DFT results

Crystal & Symmetry & Case & Method & Result \\
\hline
Ir3Rh5Sn4 & Pm & - & HSEsol+SOC & density of states within about 0.4 eV of the Fermi energy 0.448 states/eV per atom \\
Pd14InSb & P4/mmm & neutral Pd vacancy (site 1 of 5), 32-atom cell, from the pure elements & PET-OMAD-S (machine-learned potential) & formation energy E_f 1.50 eV \\